[rev-vdW-DF2] O* on Mo(110) with 7.1 pre-adsorbed CO* per nm², slab cell with a surface area of 1.12 nm²: minimum adsorbate–surface O–Mo distance = 2.03 Å
[rev-vdW-DF2] COOH on β-Mo2N(001) with both Mo and N atoms in the terminating layer: minimum adsorbate–surface O–Mo distance = 2.19 Å, minimum adsorbate–surface C–Mo distance = 2.10 Å, longest intra-adsorbate O-C bond length = 1.45 Å, intra-adsorbate O–H bond length = 0.99 Å